Within mTASK, Au incorporated on the Mg sublattice (site 2 of 3) in Mg3HgZn2S6 [Cm, no. 8] (1 out of 9) is found to have a total magnetic moment per cell of 0.994 μB and a largest single-site spin moment (m_max) of 0.319 μB.